- SrCeInBr₆ (P3̄1c): r2SCAN+U nearest-neighbour Ce–Br distance 2.93 angstrom, nearest-neighbour Sr–Br distance 3.05 angstrom, nearest-neighbour In–Br distance 3.32 angstrom